## ZnAl10O16 [R3m]
r2SCAN meta-GGA results
heat of formation: -3.19 eV atom⁻¹

## orthorhombic BaAg2SiS4 [I222]
r2SCAN meta-GGA results
heat of formation: -1.07 eV atom⁻¹

## distorted infinite-layer CaFeO2
r2SCAN meta-GGA results
heat of formation: -2.28 eV atom⁻¹

## rhombohedral HgP (mercury phosphide) [R-3m]
r2SCAN meta-GGA results
heat of formation: 0.01 eV atom⁻¹

## hexagonal GdHg3 intermetallic [P63/mmc]
r2SCAN meta-GGA results
heat of formation: -0.42 eV atom⁻¹

## orthorhombic IrCuAl2 intermetallic [Cmme]
r2SCAN meta-GGA results
heat of formation: -0.72 eV atom⁻¹

## tetragonal CuHgTe2 (copper mercury telluride) [I-42d]
HSE06+D3 results
heat of formation: -0.05 eV atom⁻¹

## trigonal Nb2Mo2AlC3 (niobium molybdenum aluminum carbide) [P3m1], non-spin-polarized
r2SCAN meta-GGA results
heat of formation: -0.40 eV atom⁻¹

## Chevrel-phase Mo3Se4
r2SCAN meta-GGA results
heat of formation: -0.61 eV atom⁻¹

## monoclinic Ta2BeSi (tantalum beryllium silicide) [P21/m]
r2SCAN meta-GGA results
heat of formation: -0.61 eV atom⁻¹

## tetragonal BaMn2P2 (barium manganese phosphide) [I4/mmm]
r2SCAN meta-GGA results
heat of formation: -1.05 eV atom⁻¹

## AgCd2InS4 [Pmn21]
r2SCAN meta-GGA results
heat of formation: -0.69 eV atom⁻¹